First-principles data

## AuLaGe [No. 187], NM calculation
r²SCAN results
modulus of rigidity: 39 GPa
Young's modulus (Y): 101 GPa

## CrPSe3 [No. 11]
r2SCAN+rVV10 results
theoretical bandgap energy: 0.42 eV

## perovskite cadmium metastannate
r²SCAN results
modulus of rigidity: 83 GPa
Young's modulus (Y): 216 GPa

## TlPd2Sb [No. 187]
DFT-LDA results
calculated density: 11.31 g/cm3
density of states at the Fermi level: 0.52 per eV per atom

## Fe2MnLiO4 [No. 1]
r2SCAN+U results
largest atomic magnetic moment: 4.12 μ_B
μ_0M_s: 0.60 T
FM stabilisation energy against the most favourable competing order: -103.2 meV per magnetic atom

## CoNi3Be4 [P4/mmm]
r²SCAN results
volume: 8.6 Å³/atom

## NaFeC2 [Amm2]
r²SCAN results
theoretical bandgap energy: 0.00 eV

## S2O2Cl6 [No. 2]
r2SCAN+D4 results
volume: 25.9 Å³/atom